Calculated properties

According to DFT (PBEsol), Si in place of Hf at the (011) twin boundary in m-HfO2 (charge 0, one solute atom per 1.13 nm²) (remark: not checked against measurements) has a segregation energy at the most stable site, relative to a substitutional site in bulk HfO2 (negative = favorable segregation) of -1.59 eV.